Calculated properties

vdW-DF3-opt2 gives Sr6Pb12O4H4S15Br2 (C2/m, monoclinic) a depth of a free layer's highest filled level below the vacuum's of 3.85 eV, a step in the vacuum level across a free layer of 0.00 eV, a calculated excess of a free layer's band gap over the crystal's of 0.04 eV, a net moment of a free layer of 0 μB per nm² and an exfoliation energy of 18.3 meV/Å².

r2SCAN+rVV10 predicts that Ca4Ag4Bi4Ge4(OH)3Se14Cl (P-1) has a depth of a free layer's highest filled level below the vacuum's of 2.53 eV, a step in the vacuum level across a free layer of 0.00 eV, a calculated excess of a free layer's band gap over the crystal's of 0.01 eV, a net moment of a free layer of 0 μB per nm² and an exfoliation energy of 23.6 meV/Å².